Task: estimate the r²SCAN result for CaYO(BO₃) in Pnma.
Answer: electron DOS mass mde 0.63 m0, conduction band effective density of states Nc at 300 K 1.2e+19 cm^-3, CB1–CB2 separation 0.26 eV, valence-band hole effective mass 2.7 m0, DOS effective mass m*_DOS (holes) 3.1 m0 and 300 K effective density of valence-band states NV 1.4e+20 cm^-3

Q: What does r²SCAN+U give for Sr₂AlVO₅ in Ima2?
A: The electron DOS mass mde is 2.5 m0, the conduction band effective density of states Nc at 300 K is 9.9e+19 cm^-3, the energy separation to the next conduction band of the same spin is 1.30 eV, the valence-band hole effective mass is 16 m0, the DOS effective mass m*_DOS (holes) is 15 m0 and the 300 K effective density of valence-band states NV is 1.5e+21 cm^-3.